formula	space group	functional	remark	result
CdCo3O4	P-4m2, No. 115	DFT-r2SCAN	not the ground state	net magnetic moment μ 1.1 Bohr magnetons per atom
Cs2CaCl4	I4/mmm, No. 139	DFT-HSE06	-	calculated energy gap 6.4 eV